First-principles data

Q: What does Boltzmann equation in r²SCAN+U, with Rh's mass set to 192.2 give for RhIr<sub>2</sub>V<sub>3</sub>O<sub>12</sub> (Imm2) (temperature: 300, grain: 50, mass of: Rh, mass: 192.2)?
A: The average frequency-normalised phonon broadening at 300 K from Boltzmann transport in r2SCAN+U with a modified mass for one element is 0.73 %, the 4ph share of the total scattering rate of heat-carrying phonons at 300 K (r2SCAN+U phonon BTE, mass substitution on one element) is 3.3 % and the phonon mean free path at 50% cumulative lattice thermal conductivity at 300 K (BTE, r2SCAN+U, one element's mass changed) is 220.4 nm.